DFT results

[r²SCAN] CsCr5S8 (C2/m), at 600 kelvin: phonon thermal conductivity in the a direction inside one 100 nm grain = 1.6 W/(m·K), phonon thermal conductivity in the b direction inside one 100 nm grain = 5.5 W/(m·K), intragranular κ_lat along the c axis (grain size 100 nm) = 1.3 W/(m·K)
[r2SCAN+rVV10 and r2SCAN] MgCd3Se4 (P-43m) (remark: signs depend on the cell's orientation): piezoelectric modulus d14 = 10.2 pC/N
[r2SCAN+SOC] BiTiNbO6 (P1), free holes: thermoelectric power at 600 K and a carrier density of 1e+18 cm⁻³ = 739 uV/K, thermoelectric power at 600 K and a carrier density of 1e+19 cm⁻³ = 541 uV/K, thermoelectric power at 600 K and a carrier density of 1e+20 cm⁻³ = 343 uV/K, thermoelectric power at 600 K and a carrier density of 1e+21 cm⁻³ = 145 uV/K
[r²SCAN] CdZn2S3 (Cc): vibrational Helmholtz free energy at 50 K = 36 meV/atom, vibrational Helmholtz free energy at 100 K = 32 meV/atom, vibrational Helmholtz free energy at 200 K = 15 meV/atom, vibrational Helmholtz free energy at 298 K = -13 meV/atom, vibrational Helmholtz free energy at 600 K = -141 meV/atom, vibrational Helmholtz free energy at 1000 K = -369 meV/atom